First-principles data

Compound & Symmetry & System & Functional & Result \\
\hline
Pt$_{2}$FeZr & C2/m, No. 12 & - & hybrid DFT (HSE06) & DOS within ~0.4 eV of E$_F$ 0.402 states/eV per atom; spin polarisation in the vicinity of the Fermi level -21.18 %; largest local spin magnetic moment μ$_{spin}$ 3.198 μ_B \\
Zr3Ti6CN2 & C2/m & - & MS-PBEl & DOS within ~0.4 eV of E$_F$ 0.691 states/eV per atom; energy of mixing ΔE$_{mix}$ (reference states: ZrTi$_2$N and ZrTi$_2$C, both in space group Cmmm) -3.188 meV per atom \\
tetragonal YLuH$_4$ & P4/mmm & 1 + 1 superlattice & DFT (PBEsol) & DOS within ~0.4 eV of E$_F$ 0.212 states/eV per atom; modulus of rigidity (Hill average) 57.10 GPa; aggregate Young's modulus Y (VRH) 142.1 GPa; orientationally averaged unscreened plasma frequency 4.787 eV; Drude ħω_p (ab-plane component) 4.785 eV; c-axis Drude plasma frequency 4.793 eV \\
Ni4MnCu3 & Fmm2 & - & DFT (LDA) & DOS within ~0.4 eV of E$_F$ 1.124 states/eV per atom; spin polarisation in the vicinity of the Fermi level -14.30 %; largest local spin magnetic moment μ$_{spin}$ 3.216 μ_B \\
hexagonal TiO & P$\bar{6}$m2 & - & WC & DOS within ~0.4 eV of E$_F$ 0.104 states/eV per atom \\
rhombohedral W$_3$TeSe$_8$ & R$\bar{3}$m & - & r2SCAN+rVV10 & DOS within ~0.4 eV of E$_F$ 0.651 states/eV per atom; largest normal-mode wavenumber at the simulation cell's Brillouin-zone center 237.8 cm⁻¹ \\
orthorhombic BaSr$_3$Co$_2$Pd$_2$N$_2$ & Fmmm & - & DFT (r2SCAN) & DOS within ~0.4 eV of E$_F$ 0.423 states/eV per atom; largest normal-mode wavenumber at the simulation cell's Brillouin-zone center 838.4 cm⁻¹ \\
cubic Mg$_4$Au$_4$GaSn$_3$ & P$\bar{4}$3m & on the lattice of Mg4Au4Al3Ga & TM & DOS within ~0.4 eV of E$_F$ 0.310 states/eV per atom \\
orthorhombic TaNb$_2$Au$_6$Ga$_3$ & Cmmm & - & SOGGA & DOS within ~0.4 eV of E$_F$ 0.497 states/eV per atom \\
tetragonal Co$_4$NiPtGa$_6$ & I4/mmm & at 5 GPa & hybrid DFT (HSE06) & DOS within ~0.4 eV of E$_F$ 0.200 states/eV per atom \\
hexagonal WRh$_3$ & P6$_3$/mmc & - & hybrid DFT (HSE06) & DOS within ~0.4 eV of E$_F$ 0.537 states/eV per atom; largest normal-mode wavenumber at the simulation cell's Brillouin-zone center 251.7 cm⁻¹ \\
trigonal V$_3$Re$_2$WP$_6$ & P$\bar{3}$1m & - & r2SCAN+SOC & DOS within ~0.4 eV of E$_F$ 0.453 states/eV per atom; energy of mixing ΔE$_{mix}$ (reference states: VWP$_2$ and VReP$_2$, both in space group P$\bar{3}$m1) -9.045 meV per atom \\
rhombohedral SnGeO$_3$ & R3m & - & rSCAN & DOS within ~0.4 eV of E$_F$ 0.188 states/eV per atom \\
tetragonal Pd$_5$Ag$_4$ & I4/mmm & - & optB88-vdW & DOS within ~0.4 eV of E$_F$ 0.683 states/eV per atom \\
Fe5Si & C2/m & - & DFT (r2SCAN) & DOS within ~0.4 eV of E$_F$ 0.591 states/eV per atom; spin polarisation in the vicinity of the Fermi level -37.74 %; largest local spin magnetic moment μ$_{spin}$ 2.729 μ_B \\
AlAg & Pmmn & - & AM05 & DOS within ~0.4 eV of E$_F$ 0.259 states/eV per atom; orientationally averaged unscreened plasma frequency 6.663 eV; orientation-averaged ρλ product 12.75 10⁻¹⁶ Ω m² \\
HfTa3In8 & I4/mmm & - & DFT (LDA) & DOS within ~0.4 eV of E$_F$ 0.459 states/eV per atom \\
In2Ga2SbAs3 & P4mm & - & HISS & DOS within ~0.4 eV of E$_F$ 0.276 states/eV per atom \\
tetragonal HfCoPt$_2$ & P4/mmm & - & r2SCAN+rVV10 & DOS within ~0.4 eV of E$_F$ 0.379 states/eV per atom; spin polarisation in the vicinity of the Fermi level -55.94 %; largest local spin magnetic moment μ$_{spin}$ 1.311 μ_B \\
monoclinic TaMoB$_2$ & C2 & - & DFT (LDA) & DOS within ~0.4 eV of E$_F$ 0.342 states/eV per atom \\
Ni3InSn2 & Cmmm & - & rMS-RPBEl & DOS within ~0.4 eV of E$_F$ 0.413 states/eV per atom \\
orthorhombic TaVNbRu & Imma & - & DFT (PBEsol) & DOS within ~0.4 eV of E$_F$ 0.650 states/eV per atom; modulus of rigidity (Hill average) 98.76 GPa; aggregate Young's modulus Y (VRH) 259.6 GPa; largest normal-mode wavenumber at the simulation cell's Brillouin-zone center 287.4 cm⁻¹; energy of mixing ΔE$_{mix}$ (reference states: Ta$_2$NbRu and V$_2$NbRu, both in space group P4/mmm) 42.26 meV per atom; VRH Poisson's ratio 0.314 \\
LaYH4 & P4/mmm & 1 + 1 superlattice & DFT (r2SCAN) & DOS within ~0.4 eV of E$_F$ 0.266 states/eV per atom; orientationally averaged unscreened plasma frequency 3.986 eV; Drude ħω_p (ab-plane component) 3.962 eV; c-axis Drude plasma frequency 4.033 eV; orientation-averaged ρλ product 17.46 10⁻¹⁶ Ω m²; in-plane ρ$_0$ × λ (⊥ c) 17.25 10⁻¹⁶ Ω m² \\
hexagonal Sr$_2$PdGa$_3$ & P$\bar{6}$m2 & - & vdW-DF3-opt1 & DOS within ~0.4 eV of E$_F$ 0.599 states/eV per atom \\
monoclinic LuScGa$_4$S$_8$ & C2/m & - & hybrid DFT (HSE06) & DOS within ~0.4 eV of E$_F$ 0.258 states/eV per atom \\
Ba3Sc2ZrS7O2 & C2/m & - & DFT (PBEsol) & DOS within ~0.4 eV of E$_F$ 0.484 states/eV per atom; largest normal-mode wavenumber at the simulation cell's Brillouin-zone center 690.5 cm⁻¹ \\
Sr10MgCd & I4/mmm & on the lattice of Ca10MgCd & v2-sregTM & DOS within ~0.4 eV of E$_F$ 1.157 states/eV per atom \\
trigonal In$_2$AlN$_2$P & P3m1 & - & DFT (r2SCAN) & DOS within ~0.4 eV of E$_F$ 0.050 states/eV per atom \\
tetragonal Ta$_5$NbSi$_4$ & P4/m & - & optB88-vdW & DOS within ~0.4 eV of E$_F$ 0.547 states/eV per atom; energy of mixing ΔE$_{mix}$ (reference states: Nb$_3$Si$_2$ and Ta$_3$Si$_2$, both in space group P4/mbm) 7.280 meV per atom \\
HfTiTe6 & Pm & - & DFT (LDA) & DOS within ~0.4 eV of E$_F$ 0.368 states/eV per atom; energy of mixing ΔE$_{mix}$ (reference states: HfTe$_3$ and TiTe$_3$, both in space group P21/m) 5.582 meV per atom \\
orthorhombic Pt$_2$Ag$_3$Au$_3$ & Fmmm & - & SG4 & DOS within ~0.4 eV of E$_F$ 0.380 states/eV per atom; largest normal-mode wavenumber at the simulation cell's Brillouin-zone center 191.1 cm⁻¹ \\
9R-BaRuO$_3$ & R$\bar{3}$m & +0.8% uniaxial strain along [0001] & SOGGA11 & DOS within ~0.4 eV of E$_F$ 0.586 states/eV per atom; E$_{strain}$ 0.385 meV per atom; uniaxial tensile stress (negative in compression) 1.568 GPa \\